Simulation summary

α-quartz SiO<sub>2</sub> [P3<sub>2</sub>21], boron–phosphorus defect pair (B<sub>Si</sub>–P<sub>Si</sub>), charge 0, C1 symmetry, local vibrational mode: the 2nd highest of 6 by r2SCAN (remark: its lab check passed, but had no case like this) → ¹¹B→¹⁰B isotope shift of the harmonic frequency for the defect's B atom 32.2 1/cm